DD-RSH-CAM predicts that Li on As's site in alpha-As2Te3 in C2/m (on the 4i site with 3 Te neighbours at a mean 2.67 Å) has a Li–Te nearest-neighbour bond length for charge 0 of 2.86 Å, a Li displacement from the ideal lattice site, charge state 0 of 0.61 Å, a Li–Te nearest-neighbour bond length for charge -2 of 2.69 Å and a Li displacement from the ideal lattice site, charge state -2 of 0.31 Å.